Computed values

Task: estimate the HSE06 result for CrNaO4 (space group Cmcm).
Answer: calculated band gap E_g 2.02 eV

Task: estimate the HSE06 result for KSbP2Se6 (space group P21).
Answer: calculated band gap E_g 2.58 eV

Task: estimate the r2SCAN result for Al3Ag4Cu2Li3 (space group I4/mmm).
Answer: mean atomic volume 14.5 Å3/atom

Q: What does r2SCAN give for Sr2Mn3PN3 (space group Imm2)?
A: The ΔE_f is -0.69 eV per atom.

Q: What does PBE give for Os3Ti (space group Pm-3m)?
A: The ΔE_f is -0.12 eV per atom.

Q: What does r2SCAN give for KUN2 (space group R-3m)?
A: The mean atomic volume is 17.3 Å3/atom.

Q: What does r²SCAN+rVV10 give for TiBiSbO6 (space group P312)?
A: The volumetric mass density is 6.77 g cm⁻³, the formation energy with respect to competing phases is 36 meV per atom and the cohesive energy of the solid is 5.19 eV per atom.

Task: estimate the r²SCAN+U result for NiMg2LiO4 (space group P4/mmm).
Answer: ΔE_f -2.19 eV per atom

Task: estimate the r2SCAN result for V2Mg4O9 (space group P-1) (NM calculation).
Answer: ΔE_f -2.67 eV per atom

Q: What does HSE06 give for ZrOS (space group P3m1)?
A: The calculated smallest direct band-gap energy E_g,dir is 3.15 eV.

Task: estimate the r2SCAN result for Rh3TmSi2 (space group Imma).
Answer: ΔE_f -1.12 eV per atom

Task: estimate the r2SCAN result for Pd2AcAs2 (space group I4/mmm).
Answer: volumetric mass density 9.53 g cm⁻³, formation energy with respect to competing phases 36 meV per atom, cohesive energy of the solid 4.46 eV per atom and total DOS at the Fermi energy 0.30 per eV per atom

Q: What does r2SCAN give for CrS3 (space group Pnnm)?
A: The volumetric mass density is 3.37 g cm⁻³ and the cohesive energy of the solid is 3.70 eV per atom.

Q: What does r²SCAN+D4 give for P4N2H4S5 (space group P1)?
A: The ΔE_f is -0.27 eV per atom.

Task: estimate the r2SCAN result for Ga3Co2Mn2 (space group I4/mmm).
Answer: net magnetic moment μ 0.00 μ_B/atom

Task: estimate the r²SCAN+U result for LiMn3O3F (space group Amm2).
Answer: net magnetic moment μ 0.00 μ_B/atom